First-principles data

## Cu2ZnSiS3Se [Cm], Co substituting for Cu, 1 in 8
HSE results
calculated maximum bandgap in the neighbourhood of the Fermi energy: 1.858 eV
calculated electronic gap between occupied and empty levels: 1.858 eV
total spin moment per cell: 2 μ_B
highest spin moment of any atom: 1.844 μ_B

## PtAl2, (311)-oriented film, about 7 Å thick, with In for the outermost Al
GGA-PBEsol results
work function φ: 4.4 eV

## VNbO4 [Cmm2, no. 35]
BEEF-vdW results
remark: doubtful: it includes the strain energy of another functional's geometry
formation enthalpy: -2.5 eV per atom

## CoCrO4(110) surface [Cmcm, no. 63], 13.4 Å film
HSE12s results
magnetic moment: 0.6 μB/atom

## D024 ZrPt3(0001) surface [P6_3/mmc, no. 194], 6.9 Å film
HSE results
work function φ: 5.1 eV

## Zr10Ga3Bi3 [P-62m, no. 189], neutral point defect Ga_Zr (next to 3 Bi, 2 Ga and 10 Zr), 32-atom cell
r²SCAN results
near-Fermi-level density of states (DOS, window half-width ≈ 0.4 eV): 0.627 states/eV per atom

## W2STe3 [Pm, no. 6], point defect Sb_W (site 2 of 4), 12.5% Sb
LAK results
near-Fermi-level density of states (DOS, window half-width ≈ 0.4 eV): 0.299 states/eV per atom

## URuGa(10-10) surface [P-62m, no. 189], 11.6 Å film
GGA-PBEsol results
surface formation energy: 1.9 J/m2